crystal	case	method	remark	result
single Co atom on freestanding pristine monolayer 1H-WS2	-	r2SCAN+rVV10	not checked against measurements	barrier to pass through the sheet from where it lands 3.13 eV
the gas-phase dissociative ionization e⁻ + PH2(OSiMe3) → PH2 + OSiMe3⁺ (rearranged) + 2 e⁻	-	CCSD(T)//ωB97X-D3(BJ)	not checked against measurements	thermochemical threshold energy at 0 K 10.00 eV
a-Al2O3 (7.2 OH/nm²)	reaction [C8H17S]* + MoCl5 → Cl* + [C8H17S]MoCl4 at a full inhibitor layer of 1-octanethiol (bound by OctSH + OH* → C8H17S* + H2O; 4.5 per nm²), 1.11 nm² cell	rev-vdW-DF2//r2SCAN+rVV10	not checked against measurements; from a constrained structure, not a true saddle; one patch of a glass that a learned potential made; the slab has a lower form; the top may be a constrained point on the way into the layer	transition-state energy (relative to the separated reactants) 0.32 eV
gas-phase dissociative electron attachment e⁻ + GaH(NMe2) → GaH + NMe2⁻	-	CCSD(T)//ωB97X-D3(BJ)	not checked against measurements	thermochemical threshold energy at 0 K 1.18 eV
a-SiO2 (4.1 OH/nm²)	reaction Ru(tmm)(CO)3 → Ru(tmm)(CO)2* + CO (Ru(tmm)(CO)3 = tricarbonyl(trimethylenemethane)ruthenium) at a full inhibitor layer of trimethoxy(propyl)silane (bound by Si(nPr)(OMe)3 + H* → SiC5H13O2* + CH4O; 2.8 per nm²), 1.45 nm² cell, gas at 10 Pa	transition-state theory on r2SCAN+rVV10	not checked against measurements; a structure isn't fully relaxed; from a constrained structure, not a true saddle; one patch of a glass that a learned potential made; the slab has a lower form; with estimated vibrations	log10 of the prefactor of the reaction from the adsorbed state in s⁻¹ (250 °C) 11.9; log10 of the rate constant of the reaction from the adsorbed state in s⁻¹ (250 °C) -50.3
amorphous indium-gallium oxide (1:1 In:Ga)	O atom (bonded to 2 In and 1 Ga at 1.84 to 2.14 Å) (the lower in coupling of 2 such), defect-free, quenched sample 2	r2SCAN with semicore states	such values missed their lab check; a learned potential made the glass; the sign means little, as η is near 1	quadrupole coupling C_Q of ¹⁷O -4.59 MHz
aqueous-phase reaction between HF and B(OH)2(OB(OH)2) producing BF(OH)2 and B(OH)3	undissociated molecules at 1 mol/L in pure water, no explicit solvent	ωB97M-V/C-PCM//B3LYP-D4	ωB97M-V favors borates' fluorination far too much, to judge by measurements	Gibbs energy of reaction at 25 °C -27.8 kJ/mol
Al2O3-covered, cation-terminated In0.5Ga0.5As(001)	Ga atom (bonded to 1 O at 1.80 Å and 2 As at 2.42 to 2.50 Å; 0.0 Å from the defect's centre; 0.9 Å into the In0.5Ga0.5As from the interface) at a Ga dangling bond (backed by two As and one O) (charge +1; 0.9 Å into the In0.5Ga0.5As from the interface) in a stack	HSE06	one small model of the interface; the alloy is an ordered stand-in	intrinsic-atomic-orbital (IAO) charge of Ga (ground state) 0.62 e
pristine rhodium (111) substrate	C atom (in C6H18N3Si; bonded to 3 H and N; C-N 1.47 Å; one of 5 alike) of reacted SiH(NMe2)3 (split into C6H18N3Si (on Rh) and H (on Rh)), coverage 1.01 per nm²	r2SCAN on r2SCAN+rVV10 geometries	other products may be lower	Bader charge of C (ground state) 0.31 e; Bader charge of C (with the core hole, counting its charge) -0.80 e; adsorbate's gain of Bader electrons with the core hole (which overstates the charge transfer) 0.58; range of the initial-state C 1s shifts over the like atoms (highest less lowest) 0.08 eV
(0001)-oriented β-Si3N4 covered by NH2 and NH species at respective areal densities of 6.0 and 6.0 per nm²	etch step (*N)2(*NH)SiF + H2O(g) → (*N)2SiF(OH)···*NH2 (H2O adding across the Si-N back bond (to *NH); biaxially strained by +2%), 1.56 nm² cell	transition-state theory on HSE06-D3(BJ)//r2SCAN+rVV10 with a CCSD(T) cluster correction	r2SCAN+rVV10 missed its lab check on barriers	log10 of the rate of crossing the barrier in s⁻¹ (from the gas at 1 Torr, per free site, 25 °C) -21.4; log10 of the rate of crossing the barrier in s⁻¹ (from the gas at 1 Torr, per free site, 250 °C) -11.6; log10 of the rate of crossing the barrier in s⁻¹ (from the gas at 1 Torr, per free site, 600 °C) -6.3; log10 of the rate constant of crossing the barrier in s⁻¹ (from the adsorbed state, 25 °C) -17.6; log10 of the rate constant of crossing the barrier in s⁻¹ (from the adsorbed state, 250 °C) -5.4; log10 of the rate constant of crossing the barrier in s⁻¹ (from the adsorbed state, 600 °C) 1.0
aqueous GeF3-H + F⁻ reaction (Ge–H scission)	3 further explicit waters, etchant at 1 mol/L, associative path	r2SCAN-D4/SMD//B3LYP-D4	this method missed its lab check; ωB97M-V's barriers for Ge and SiGe are far above those from measured etch rates	Gibbs energy barrier at 25 °C (largest rise from the reactants or any minimum reached first, even off the path) 82.4 kJ/mol; log10 of the Eyring rate per bond in s⁻¹ (25 °C, 1 mol/L of etchant) -1.6
one Pt adatom on freestanding perfect h-BN monolayer with the in-plane lattice expanded by 2% biaxially	-	rev-vdW-DF2 on r2SCAN+rVV10 geometries	the same calculation in r2SCAN+rVV10 missed its lab check	binding energy (at its deepest site, against the free atom, positive if bound) 1.91 eV; energy relative to the free atom (at the transition state for passing through) 3.76 eV